Simulation summary

## chalcopyrite CuAlS2 in No. 122, Te atom occupying a Cu lattice site (Te_Cu), 1 in 8
r2SCAN results
substitutional energy: 3.59 eV

## HfSnS2Te2 in No. 164, I atom occupying a S lattice site (I_S), 1 in 8
rVV10 results
density of states N(E) averaged over approximately E_F ± 0.4 eV: 0.358 states/eV per atom

## VNiGe in Pnma, (010) surface, 7.2 Å film
r2SCAN results
remark: doubtful
magnetization M: 0.13 μB/atom

## Zr6PdSn2 in P31m
HSE06 results
density of states N(E) averaged over approximately E_F ± 0.4 eV: 0.675 states/eV per atom

## SbS2 in No. 12, Te atom occupying a S lattice site (Te_S) (site 1 of 4), 12.5% Te
HSE06+D3 results
calculated largest E_g near the Fermi energy: 1.470 eV
calculated E_LUMO − E_HOMO: 1.470 eV

## CoPdSi in P4/nmm, Ga substituting for Si, 1 in 8
HSE06 results
remark: doubtful
electron spin polarization in an energy window around E_F: -32.51 %
net spin magnetic moment per cell: 8.36 Bohr magnetons

## MnHfAs2O8 in No. 119, neutral As vacancy (V_As) (site 1 of 2), 36-atom cell, from the pure elements
PBEsol results
remark: not the ground state
formation energy E_f: 4.02 eV

## ruthenium cobalt nickel silicide (RuCoNi6Si8) in No. 6, Ge atom occupying a Si lattice site (Ge_Si) (site 7 of 8), 1 in 16
PBEsol results
substitutional energy: 0.57 eV

## neptunium gold silicide (NpAu2Si2) in No. 139, (100) surface plane, 4.2 Å film
HSE06 results
remark: doubtful: it includes the strain energy of another functional's geometry
γ_surf: 1.00 J/m2

## Au3InGaSb, (100) film, about 8 Å thick (on the ordered crystal's own axes), with Pb for the outermost In
SG4 results
density of states N(E) averaged over approximately E_F ± 0.2 eV: 0.357 states/eV per atom

## MgNbRuAl in F-43m
PET-MAD-S 1.6 (machine-learned potential) results
compression modulus: 156 GPa

## Zr5Ti3N8 in Cmm2, Hf substituting for Zr (site 1 of 4), 1 in 10
r2SCAN+SOC results
density of states N(E) averaged over approximately E_F ± 0.4 eV: 0.374 states/eV per atom

## yttrium platinum nickel silicide (Y2PtNi3Si4) in No. 115, neutral Pt-on-Si antisite (Pt_Si) (site 1 of 3), 30-atom cell, from the pure elements
MACE-MPA-0 (machine-learned potential) results
formation energy E_f: 0.52 eV

## hexagonal Laves phase MgIr2 (10-10), 13.4 Å film
HSE06 results
density of states N(E) averaged over approximately E_F ± 0.2 eV: 0.587 states/eV per atom

## strontium cobalt nitride (SrCo2N2) in No. 140, neutral interstitial B (B_i), 30-atom cell, from the pure elements
r2SCAN results
formation energy E_f: 1.08 eV

## Cr-Ru compound Cr8Ru5 in No. 166
HSE06 results
remark: doubtful: it includes the strain energy of another functional's geometry
ΔH_f: 0.81 eV per atom